Computed values

Q: What does r²SCAN+rVV10 give for GaZrBr5 (C2/c)?
A: The quadrupole coupling size (Zr) is 47.5 MHz and the highest NQR line (Zr) is 14.2 MHz.

Q: What does r2SCAN give for Na2CoSe2 (Ibam)?
A: The quadrupole coupling size (Co) is 5.00 MHz, the highest NQR line (Co) is 1.06 MHz, the field gradient Vzz (Se) is -10.1 ×10²¹ V/m² and the field gradient's asymmetry (Se) is 0.32.

Task: estimate the r2SCAN result for hexagonal Sc₃Cu₂Ag₃ (P6̄2m).
Answer: quadrupole coupling size (Cu) 18.2 MHz, highest NQR line (Cu) 9.09 MHz, field gradient Vzz (Ag) 12.5 ×10²¹ V/m² and field gradient's asymmetry (Ag) 0.19

Task: estimate the r²SCAN+U result for monoclinic Na₂Cu(SO₄)₂·6H₂O (P2₁/c).
Answer: quadrupole coupling size (Cu) 111 MHz, highest NQR line (Cu) 56.2 MHz, field gradient Vzz (S) -0.83 ×10²¹ V/m², field gradient's asymmetry (S) 0.40, quadrupole coupling size (S) 1.39 MHz and highest NQR line (S) 0.716 MHz

Task: estimate the r²SCAN+rVV10 result for triclinic Rb₂HgZn₂Cl₆ (P1̄).
Answer: quadrupole coupling size (Zn) 19.5 MHz and highest NQR line (Zn) 5.36 MHz

Task: estimate the r2SCAN result for hexagonal K₂ThF₆ (P6̄2m).
Answer: quadrupole coupling size (Th) 522 MHz and highest NQR line (Th) 156 MHz

Q: What does r2SCAN give for rhombohedral CsBa₂ReO₆ (R3̄)?
A: The quadrupole coupling size (Ba) is 53.0 MHz, the highest NQR line (Ba) is 26.5 MHz, the field gradient Vzz (Re) is -3.38 ×10²¹ V/m², the field gradient's asymmetry (Re) is 0.00, the quadrupole coupling size (Re) is 158 MHz and the highest NQR line (Re) is 47.5 MHz.

Task: estimate the r2SCAN result for rhombohedral Sc₂NTe (R3̄m).
Answer: quadrupole coupling size (N) 0.151 MHz, highest NQR line (N) 0.113 MHz, field gradient Vzz (Te) 12.3 ×10²¹ V/m² and field gradient's asymmetry (Te) 0.00

Q: What does r2SCAN give for orthorhombic Sr₃GaAlSi₂ (Imm2)?
A: The quadrupole coupling size (Al) is 4.16 MHz and the highest NQR line (Al) is 1.16 MHz.

Q: What does r²SCAN+rVV10 give for C16H16ClNO2S2 (Pc)?
A: The quadrupole coupling size (Cl) is 69.6 MHz and the highest NQR line (Cl) is 34.9 MHz.

Q: What does r²SCAN+U give for orthorhombic BiCu₂O₂(AsO₄) (Pnma)?
A: The quadrupole coupling size (As) is 53.4 MHz and the highest NQR line (As) is 29.3 MHz.

Q: What does r2SCAN give for CuPt-type InGaP₂?
A: The quadrupole coupling size (Ga) is 5.90 MHz and the highest NQR line (Ga) is 2.95 MHz.

Q: What does r²SCAN+rVV10 give for trigonal ZnPuCl₆ (P3̄1m)?
A: The quadrupole coupling size (Cl) is 16.9 MHz and the highest NQR line (Cl) is 9.14 MHz.

Q: What does r2SCAN give for Pb2ScInS5 (Cmc21)?
A: The quadrupole coupling size (In) is 184 MHz and the highest NQR line (In) is 28.7 MHz.

Q: What does r2SCAN give for LaNiZn3 (Cmcm)?
A: The quadrupole coupling size (Ni) is 16.0 MHz and the highest NQR line (Ni) is 8.09 MHz.

Task: estimate the r2SCAN result for monoclinic K₂Sr₂TeO₆ (C2/m).
Answer: quadrupole coupling size (Sr) 79.1 MHz, highest NQR line (Sr) 13.1 MHz, field gradient Vzz (Te) 1.51 ×10²¹ V/m² and field gradient's asymmetry (Te) 0.08

Task: estimate the r2SCAN result for trigonal La₃N₂S (P3̄m1).
Answer: quadrupole coupling size (S) 1.23 MHz and highest NQR line (S) 0.614 MHz

Q: What does r2SCAN give for orthorhombic VAuZn (Cmcm)?
A: The quadrupole coupling size (Zn) is 4.40 MHz and the highest NQR line (Zn) is 1.28 MHz.

Q: What does r²SCAN+rVV10 give for rhombohedral TaV₃Se₈ (R3̄m)?
A: The quadrupole coupling size (V) is 3.31 MHz and the highest NQR line (V) is 0.696 MHz.

Q: What does r²SCAN+rVV10 give for Cs2IrI2Cl4 (I4/mmm)?
A: The quadrupole coupling size (I) is 991 MHz, the highest NQR line (I) is 297 MHz, the field gradient Vzz (Cl) is 20.5 ×10²¹ V/m², the field gradient's asymmetry (Cl) is 0.05, the quadrupole coupling size (Cl) is 40.5 MHz and the highest NQR line (Cl) is 20.2 MHz.

Q: What does r2SCAN give for orthorhombic MgCo₆As₂P₂ (Amm2)?
A: The quadrupole coupling size (As) is 51.5 MHz and the highest NQR line (As) is 28.3 MHz.

Task: estimate the r2SCAN result for tetragonal Sc₂SbN (P4/nmm).
Answer: quadrupole coupling size (N) 0.495 MHz and highest NQR line (N) 0.371 MHz

Q: What does r2SCAN give for orthorhombic BaZnInGa₂ (Imm2)?
A: The quadrupole coupling size (Zn) is 4.60 MHz, the highest NQR line (Zn) is 1.25 MHz, the field gradient Vzz (In) is -11.5 ×10²¹ V/m², the field gradient's asymmetry (In) is 0.02, the quadrupole coupling size (In) is 214 MHz and the highest NQR line (In) is 35.7 MHz.

Q: What does r2SCAN give for hexagonal HfNiC (P6̄2m)?
A: The quadrupole coupling size (Ni) is 8.89 MHz and the highest NQR line (Ni) is 5.13 MHz.